## isolated system of one neutral vanadium atom and one neutral silver atom, lowest-lying state found, unrestricted orbitals
scalar-relativistic MP2 results
remark: unlike r2SCAN's
net number of unpaired spins at a separation of 0.6 Å: 4

## isolated system of one neutral silicon atom and one neutral chlorine atom, lowest-lying state found, unrestricted orbitals
scalar-relativistic r2SCAN results
net number of unpaired spins at a separation of 0.125 Å: 1
net number of unpaired spins at a separation of 0.15 Å: 1
net number of unpaired spins at a separation of 0.2 Å: 1
net number of unpaired spins at a separation of 0.25 Å: 1
net number of unpaired spins at a separation of 0.3 Å: 1
net number of unpaired spins at a separation of 0.35 Å: 1

## isolated system of one neutral nitrogen atom and one neutral aluminum atom, lowest-lying state found, unrestricted orbitals
scalar-relativistic r2SCAN results
remark: spin-contaminated, so the true ground state's may differ
net number of unpaired spins at a separation of 0.125 Å: 0.00
net number of unpaired spins at a separation of 1.1 Å: 0.00
net number of unpaired spins at a separation of 1.2 Å: 0.00
net number of unpaired spins at a separation of 1.3 Å: 0.00
net number of unpaired spins at a separation of 1.4 Å: 0.00

## isolated system of one neutral boron atom and one neutral lead atom, lowest-lying state found, unrestricted orbitals
scalar-relativistic Hartree-Fock results
remark: unlike r2SCAN's
net number of unpaired spins at a separation of 1.6 Å: 3

## isolated system of one neutral titanium atom and one neutral bismuth atom, lowest-lying state found, unrestricted orbitals
scalar-relativistic r2SCAN results
net number of unpaired spins at a separation of 0.7 Å: 1
net number of unpaired spins at a separation of 0.8 Å: 1
net number of unpaired spins at a separation of 0.9 Å: 1
net number of unpaired spins at a separation of 1 Å: 1
net number of unpaired spins at a separation of 1.1 Å: 1
net number of unpaired spins at a separation of 1.2 Å: 3

## isolated system of one neutral magnesium atom and one neutral osmium atom, lowest-lying state found, unrestricted orbitals
scalar-relativistic r2SCAN results
remark: spin-contaminated, so the true ground state's may differ
net number of unpaired spins at a separation of 0.7 Å: 0.00
net number of unpaired spins at a separation of 0.8 Å: 0.00
net number of unpaired spins at a separation of 0.9 Å: 0.00

## isolated system of one neutral calcium atom and one neutral molybdenum atom, lowest-lying state found, unrestricted orbitals
scalar-relativistic r2SCAN results
net number of unpaired spins at a separation of 0.3 Å: 4
net number of unpaired spins at a separation of 0.35 Å: 4
net number of unpaired spins at a separation of 0.4 Å: 2
net number of unpaired spins at a separation of 0.45 Å: 0.00
net number of unpaired spins at a separation of 0.5 Å: 0.00
net number of unpaired spins at a separation of 0.6 Å: 0.00

## isolated system of one neutral manganese atom and one neutral mercury atom, lowest-lying state found, unrestricted orbitals
scalar-relativistic r2SCAN results
remark: spin-contaminated, so the true ground state's may differ
net number of unpaired spins at a separation of 1.6 Å: 5
net number of unpaired spins at a separation of 1.8 Å: 5
net number of unpaired spins at a separation of 2 Å: 5

## isolated system of one neutral boron atom and one neutral bromine atom, lowest-lying state found, unrestricted orbitals
scalar-relativistic r2SCAN results
net number of unpaired spins at a separation of 1.5 Å: 0.00
net number of unpaired spins at a separation of 1.6 Å: 0.00

## isolated system of one neutral lithium atom and one neutral strontium atom, lowest-lying state found, unrestricted orbitals
scalar-relativistic r2SCAN results
remark: spin-contaminated, so the true ground state's may differ
net number of unpaired spins at a separation of 1.8 Å: 1
net number of unpaired spins at a separation of 2 Å: 1
net number of unpaired spins at a separation of 2.2 Å: 1
net number of unpaired spins at a separation of 2.4 Å: 1
net number of unpaired spins at a separation of 2.6 Å: 1

## isolated system of one neutral zinc atom and one neutral ruthenium atom, lowest-lying state found, unrestricted orbitals
scalar-relativistic ωB97M-V results
remark: unlike r2SCAN's
net number of unpaired spins at a separation of 2.2 Å: 2
net number of unpaired spins at a separation of 2.4 Å: 2

## an isolated pair of neutral P and Mn atoms, lowest electronic state found, spin-unrestricted
scalar-relativistic LDA results
remark: unlike r2SCAN's
net number of unpaired spins at a separation of 1.1 Å: 0.00
net number of unpaired spins at a separation of 1.3 Å: 2
net number of unpaired spins at a separation of 1.5 Å: 2
net number of unpaired spins at a separation of 1.6 Å: 2
net number of unpaired spins at a separation of 1.8 Å: 2

## isolated system of one neutral aluminum atom and one neutral rhodium atom, lowest-lying state found, unrestricted orbitals
scalar-relativistic r2SCAN results
net number of unpaired spins at a separation of 0.5 Å: 2
net number of unpaired spins at a separation of 0.6 Å: 2
net number of unpaired spins at a separation of 0.7 Å: 2
net number of unpaired spins at a separation of 0.8 Å: 2
net number of unpaired spins at a separation of 0.9 Å: 2
net number of unpaired spins at a separation of 1 Å: 2

## isolated system of one neutral titanium atom and one neutral xenon atom, lowest-lying state found, unrestricted orbitals
scalar-relativistic Hartree-Fock results
remark: unlike r2SCAN's
net number of unpaired spins at a separation of 1 Å: 4
net number of unpaired spins at a separation of 1.6 Å: 4
net number of unpaired spins at a separation of 1.8 Å: 2
net number of unpaired spins at a separation of 2.6 Å: 2
net number of unpaired spins at a separation of 2.8 Å: 2
net number of unpaired spins at a separation of 3 Å: 2

## an isolated pair of neutral C and Cl atoms, lowest electronic state found, spin-unrestricted
scalar-relativistic CCSD(T) results
remark: unlike r2SCAN's
net number of unpaired spins at a separation of 0.7 Å: 1

## isolated system of one neutral nitrogen atom and one neutral barium atom, lowest-lying state found, unrestricted orbitals
scalar-relativistic r2SCAN results
net number of unpaired spins at a separation of 1.8 Å: 1